First-principles data

ordered Ba0.25Ca0.75Se [Imma] by HSE06 => density 4.090 g/cm³, mean distance to the nearest neighbour 2.971 Å, lattice constant a 6.175 Å, lattice constant b 6.184 Å, lattice constant c 24.39 Å